First-principles data

We ran r2SCAN on tetragonal LaMg₂Ag₄ (I4/mmm) (on the lattice of SrMg2Ag4) and found that its theoretical band gap is 0.0 eV.

We ran PBEsol on cubic CrMn₂Ga (Fm-3m) (+2.4% biaxial strain in the (001) plane, other dimensions held) (remark: doubtful) and found that its lowest optical phonon at the zone centre (negative if imaginary) is 87.81 cm⁻¹.

We ran r2SCAN+D4 on Li2MgH4 (I4/mmm) and found that its theoretical smallest direct gap is 4.654 eV.

When tetragonal Ca₂Na₂SeTeF₂ (P4mm) is calculated with r2SCAN (remark: without LO-TO splitting), the top optical phonon is 326 cm⁻¹.